Calculated properties

## bixbyite In$_2$O$_3$ (space group No. 206), substitutional Mo on the In site adjacent to substitutional C on the O site, ground-state configuration in each charge state
HSE06 results
remark: not checked against measurements
lowest principal value of the elastic dipole tensor for q = +1, E$_F$ = E$_{VBM}$ (positive = expansive): -3.8 eV
middle eigenvalue of the elastic dipole tensor, charge state +1, E$_F$ at the valence band maximum (positive for lattice expansion): -2.2 eV
maximum eigenvalue of the elastic dipole tensor P$_{ij}$ for q = +1 and E$_F$ = E$_{VBM}$ (positive = expansive): 0.0 eV

## zinc-blende GaAs (space group F-43m), S on As's site next to interstitial H, in its lowest form at each charge
DD-r2SCAN results
remark: the pair may not be bound
lowest principal value of the elastic dipole tensor for q = +2, E$_F$ = E$_{VBM}$ (positive = expansive): 4.2 eV
middle eigenvalue of the elastic dipole tensor, charge state +2, E$_F$ at the valence band maximum (positive for lattice expansion): 4.7 eV
maximum eigenvalue of the elastic dipole tensor P$_{ij}$ for q = +2 and E$_F$ = E$_{VBM}$ (positive = expansive): 8.7 eV

## magnesium oxide (MgO), substitutional Sc on the Mg site adjacent to substitutional Sc on the Mg site, ground-state configuration in each charge state
DD-r2SCAN results
remark: the supercell may bias an open shell's anisotropy; not checked against measurements
lowest principal value of the elastic dipole tensor for q = +1, E$_F$ = E$_{VBM}$ (positive = expansive): 8.7 eV
middle eigenvalue of the elastic dipole tensor, charge state +1, E$_F$ at the valence band maximum (positive for lattice expansion): 10.6 eV
maximum eigenvalue of the elastic dipole tensor P$_{ij}$ for q = +1 and E$_F$ = E$_{VBM}$ (positive = expansive): 14.5 eV

## Si, Ga on a lattice site adjacent to Au on a lattice site, ground-state configuration in each charge state
r2SCAN results
lowest principal value of the elastic dipole tensor for q = +1, E$_F$ = E$_{VBM}$ (positive = expansive): -0.2 eV
middle eigenvalue of the elastic dipole tensor, charge state +1, E$_F$ at the valence band maximum (positive for lattice expansion): 1.8 eV
maximum eigenvalue of the elastic dipole tensor P$_{ij}$ for q = +1 and E$_F$ = E$_{VBM}$ (positive = expansive): 9.6 eV

## 4H-SiC, substitutional Ge on the Si site adjacent to substitutional F on the C site, ground-state configuration in each charge state
HSE06 results
remark: not checked against measurements
minimum principal component of the elastic dipole tensor for q = 0 (positive = expansive): -3.0 eV
median of the three elastic dipole tensor eigenvalues for the defect with charge 0 (positive when the crystal tends to expand): 15.8 eV
largest principal value of the elastic dipole tensor in charge state 0 (positive for lattice expansion): 23.8 eV

## aluminum nitride (AlN), substitutional S on the N site adjacent to substitutional Li on the Al site, ground-state configuration in each charge state
r2SCAN results
remark: not checked against measurements
lowest principal value of the elastic dipole tensor for q = -1, E$_F$ = E$_{VBM}$ (positive = expansive): 9.8 eV
middle eigenvalue of the elastic dipole tensor, charge state -1, E$_F$ at the valence band maximum (positive for lattice expansion): 20.4 eV
maximum eigenvalue of the elastic dipole tensor P$_{ij}$ for q = -1 and E$_F$ = E$_{VBM}$ (positive = expansive): 21.5 eV

## gallium nitride (GaN), Ga self-interstitial adjacent to substitutional In on the Ga site, ground-state configuration in each charge state
HSE06 results
remark: not checked against measurements
lowest principal value of the elastic dipole tensor for q = +1, E$_F$ = E$_{VBM}$ (positive = expansive): 22.5 eV
middle eigenvalue of the elastic dipole tensor, charge state +1, E$_F$ at the valence band maximum (positive for lattice expansion): 30.4 eV
maximum eigenvalue of the elastic dipole tensor P$_{ij}$ for q = +1 and E$_F$ = E$_{VBM}$ (positive = expansive): 46.3 eV

## zircon (ZrSiO$_4$), Mo at an interstitial site, at the global minimum of its migration energy profile
PBEsol results
remark: the supercell may bias an open shell's anisotropy; not checked against measurements
lowest principal value of the elastic dipole tensor for q = +2, E$_F$ = E$_{VBM}$ (positive = expansive): 11.3 eV
middle eigenvalue of the elastic dipole tensor, charge state +2, E$_F$ at the valence band maximum (positive for lattice expansion): 11.9 eV
maximum eigenvalue of the elastic dipole tensor P$_{ij}$ for q = +2 and E$_F$ = E$_{VBM}$ (positive = expansive): 23.5 eV

## quartz (SiO$_2$) (space group No. 154), Na at an interstitial site adjacent to substitutional C on the Si site, ground-state configuration in each charge state
DD-r2SCAN results
remark: the supercell may bias an open shell's anisotropy; not checked against measurements
minimum principal component of the elastic dipole tensor for q = 0 (positive = expansive): -5.6 eV
median of the three elastic dipole tensor eigenvalues for the defect with charge 0 (positive when the crystal tends to expand): 1.4 eV
largest principal value of the elastic dipole tensor in charge state 0 (positive for lattice expansion): 8.8 eV

## monoclinic HfO$_2$ (space group No. 14), Cu at an interstitial site adjacent to substitutional Sc on the Hf site, ground-state configuration in each charge state
r2SCAN results
remark: not checked against measurements
minimum principal component of the elastic dipole tensor for q = 0 (positive = expansive): 2.3 eV
median of the three elastic dipole tensor eigenvalues for the defect with charge 0 (positive when the crystal tends to expand): 5.0 eV
largest principal value of the elastic dipole tensor in charge state 0 (positive for lattice expansion): 10.8 eV

## α-Al$_2$O$_3$, H at an interstitial site adjacent to substitutional Hf on the Al site, ground-state configuration in each charge state
DD-r2SCAN results
remark: the supercell may bias an open shell's anisotropy; not checked against measurements
lowest principal value of the elastic dipole tensor for q = -1, E$_F$ = E$_{VBM}$ (positive = expansive): 11.5 eV
middle eigenvalue of the elastic dipole tensor, charge state -1, E$_F$ at the valence band maximum (positive for lattice expansion): 32.3 eV
maximum eigenvalue of the elastic dipole tensor P$_{ij}$ for q = -1 and E$_F$ = E$_{VBM}$ (positive = expansive): 35.9 eV

## hexagonal GeO$_2$, substitutional N on the O site adjacent to substitutional N on the O site, ground-state configuration in each charge state
DD-r2SCAN results
remark: not checked against measurements
minimum principal component of the elastic dipole tensor for q = 0 (positive = expansive): -13.5 eV
median of the three elastic dipole tensor eigenvalues for the defect with charge 0 (positive when the crystal tends to expand): -3.7 eV
largest principal value of the elastic dipole tensor in charge state 0 (positive for lattice expansion): 4.0 eV

## gallium phosphide (GaP), Ga monovacancy adjacent to substitutional Te on the P site, ground-state configuration in each charge state
DD-r2SCAN results
remark: not checked against measurements
lowest principal value of the elastic dipole tensor for q = -1, E$_F$ = E$_{VBM}$ (positive = expansive): -2.6 eV
middle eigenvalue of the elastic dipole tensor, charge state -1, E$_F$ at the valence band maximum (positive for lattice expansion): 1.4 eV
maximum eigenvalue of the elastic dipole tensor P$_{ij}$ for q = -1 and E$_F$ = E$_{VBM}$ (positive = expansive): 4.0 eV

## monoclinic ZrO2 (space group P21/c), Ge on Zr's site next to N on O's site, in its lowest form at each charge
DD-r2SCAN results
remark: not checked against measurements
lowest principal value of the elastic dipole tensor for q = -1, E$_F$ = E$_{VBM}$ (positive = expansive): -12.7 eV
middle eigenvalue of the elastic dipole tensor, charge state -1, E$_F$ at the valence band maximum (positive for lattice expansion): 3.5 eV
maximum eigenvalue of the elastic dipole tensor P$_{ij}$ for q = -1 and E$_F$ = E$_{VBM}$ (positive = expansive): 8.4 eV

## CuAu-type In$_{0.5}$Ga$_{0.5}$As, substitutional Pd on the Ga site, ordered alloy, lowest-energy configuration for each charge state
r2SCAN results
remark: the spin is unsure; not checked against measurements
lowest principal value of the elastic dipole tensor for q = +1, E$_F$ = E$_{VBM}$ (positive = expansive): -5.4 eV
middle eigenvalue of the elastic dipole tensor, charge state +1, E$_F$ at the valence band maximum (positive for lattice expansion): -4.8 eV
maximum eigenvalue of the elastic dipole tensor P$_{ij}$ for q = +1 and E$_F$ = E$_{VBM}$ (positive = expansive): 8.2 eV

## Si$_2$N$_2$O (space group No. 36), O on the N site adjacent to N on the O site, ground-state configuration in each charge state
DD-r2SCAN results
remark: not checked against measurements
lowest principal value of the elastic dipole tensor for q = -2, E$_F$ = E$_{VBM}$ (positive = expansive): -4.8 eV
middle eigenvalue of the elastic dipole tensor, charge state -2, E$_F$ at the valence band maximum (positive for lattice expansion): 0.1 eV
maximum eigenvalue of the elastic dipole tensor P$_{ij}$ for q = -2 and E$_F$ = E$_{VBM}$ (positive = expansive): 9.1 eV